At the PBE0 level, monoclinic HfPtS4 (C2/m) shows a calculated E_g of 1.92 eV.
According to HSEsol, MgScGaC2 (P-4m2) has a calculated E_g of 1.25 eV.
At the PBE+D3(BJ) level, a (010)-oriented surface of monoclinic InGa2Al2As5 (Cm) (6.2 Å thin film) shows a calculated E_g of 0.41 eV.
At the HSEsol level, a (11-20)-oriented surface of trigonal InGaAlAs3 (P3m1) (10.3 Å thin film) shows a calculated E_g of 1.37 eV.
According to DFT-LDA, a (11-20)-oriented surface of rhombohedral SiC (R-3m) (4.6 Å thin film) has a calculated E_g of 0.00 eV. Experimentally, bulk SiC (6H, P63mc) has a band gap of 3.0 eV (300 K).
According to DFT (PBE), zinc-blende CdSe (F-43m) has a calculated E_g of 0.57 eV. As measured, CdSe (F-43m) has a band gap of 1.7 eV (sphalerite, 300 K, direct).
At the rev-vdW-DF2 level, a (11-20)-oriented surface of trigonal Cu2GaAl2 (P3m1) (6.2 Å thin film) shows a calculated E_g of 0.00 eV.
According to DFT (PBE), tetragonal Na2Te (I4/mmm) has a calculated E_g of 2.02 eV.